1. ScZr4Ni5Sn5 (R3m), V_{Sn}^0 (site 3 of 5), 45-atom supercell, referenced to the pure elements: hybrid DFT (HSE06) (remark: doubtful: it includes the strain energy of another functional's geometry) energy of formation 4.92 eV
2. ScAuAg, slab model of the (110) surface, ~7 Å thick: optB88-vdW vacuum work function 4.34 eV
3. Pd2SnSe3 (P-3), V_{Se}^0, periodic cell with 36 atoms: hybrid DFT (HSE06) electronic density of states near the Fermi level (within about 0.4 eV) 0.330 states/eV per atom
4. Ti3GaC (P4/mbm): HISS calculated E_gap 0.00 eV
5. NiCO5 (P1), 2D sheet, 1 layer thick: hybrid DFT (HSE06) (remark: doubtful: it includes the strain energy of another functional's geometry) E_form -0.84 eV/atom
6. SiN2 (Pa-3), Se_{Si}, substituted fraction x = 1/16: DD-r2SCANH calculated max. energy gap near EF 3.737 eV, calculated energy gap between occupied and unoccupied states 3.737 eV
7. BiF3(100) surface (Cmcm), d_slab = 9.5 Å: HISS+SOC calculated minimum vertical band gap 5.922 eV
8. BaAg2Sb2 (Cmme): DFT (PBEsol) electronic density of states near the Fermi level (within about 0.4 eV) 0.309 states/eV per atom
9. SrPdZnGa (R3m), neutral Pd-on-Ga antisite, 32-atom cell, from the pure elements: vdW-DF2 (remark: doubtful: it includes the strain energy of another functional's geometry) energy of formation -0.51 eV
10. Pd3S(100) surface (Cmcm), d_slab = 14.6 Å: r2SCAN+SOC calculated E_gap 0.00 eV
11. ScRu2CoGa4(11-20) surface (R-3m), d_slab = 4.2 Å: DFT (r2SCAN) E_surf 1.33 J/m^2
12. SrTiN2 (P4/nmm), (100) surface, 17.3 Å film: HSE12+SOC ionisation energy 4.14 eV
13. Bi3SbSTe5 (Cm), Cu_{i}^0, 30-atom supercell, referenced to the pure elements: DFT-LDA energy of formation 1.09 eV
14. Hf3SiC (Cmcm), (110) surface, 9.7 Å film: hybrid DFT (HSE06) (remark: doubtful: it includes the strain energy of another functional's geometry) E_surf 2.59 J/m^2
15. TaRh2Al (P4/mmm), (110) surface, 8.1 Å film: hybrid DFT (HSE06) calculated E_gap 0.00 eV
16. Rb2CdCl2Br2 (I4/mmm): DFT (r2SCAN) volume per atom 33.4 Å3/atom
17. BaCuZnAl (R3m), H_{i}^0, 32-atom supercell, referenced to the pure elements: DFT (r2SCAN) energy of formation -0.75 eV
18. MoAl5 (P6_322), Sn_{Al} (site 2 of 3), substituted fraction x = 1/30: DFT (r2SCAN) cell length a 4.902 Å, lattice constant c 8.851 Å, mean distance between the dopant and its 12 nearest neighbours 2.842 Å, atomic volume change ΔΩ/Ω0 1.432 %
19. TiIrCo6 (P4/mmm): DFT (PBEsol) cell length a 3.524 Å, lattice constant c 7.115 Å
20. Ba2SrAg12 (Fmmm): MACE-MPA-0 (machine-learned potential) B0 41 GPa
21. K3Au3As2 (R-3m): DFT (PBEsol) B0 27 GPa
22. HfTaSi(001) surface (I4/mmm), d_slab = 14.5 Å: DFT (PBEsol) E_surf 2.15 J/m^2
23. BaZnInGa2(010) surface (Imm2), d_slab = 11.3 Å: DFT (r2SCAN) (remark: doubtful) electronic density of states near the Fermi level (within about 0.2 eV) 0.465 states/eV per atom
24. La2Se3(110) surface (P2_1/m), d_slab = 11.3 Å: hybrid DFT (HSE06) calculated E_gap 2.01 eV [observed: bulk La2Se3 (I-43d): band gap 2.3 eV]
25. Mg3Zr4(0001) surface (P6_3/m), d_slab = 12.4 Å: hybrid DFT (HSE06) (remark: doubtful: it includes the strain energy of another functional's geometry) E_surf 1.35 J/m^2
26. Sr5Pb3F (Fmmm), N_{F}, substituted fraction x = 1/4: hybrid DFT (HSE06) energy of substitution 6.35 eV
27. Fe2Si3Ge5As3P5 (P1): r2SCAN+rVV10 (remark: doubtful: it includes the strain energy of another functional's geometry) excess enthalpy over a mechanical mixture of P1 Fe2Si8As3P5 and P1 Fe2Ge8As3P5 13.45 meV/atom
28. Co2FeSi (Fm-3m), Mg substituting for Si, 1 in 8: DFT (r2SCAN) (remark: doubtful) electron spin polarization in an energy window around EF 35.08 %
29. PtPd5Ag4 (P4/mmm): DFT (PBEsol) volume per atom 15.4 Å3/atom
30. Au4Cu2Zn3, (001) film, about 12 Å thick (on the ordered crystal's own axes): hybrid DFT (HSE06) calculated E_gap 0.00 eV
31. GaAlPAs (Pmm2), neutral Ga-on-As antisite, 32-atom cell, from the pure elements: DFT (r2SCAN) energy of formation 3.07 eV
32. AgSbS2 (Pnma), (100) surface, 9.3 Å film: HISS ionisation energy 6.37 eV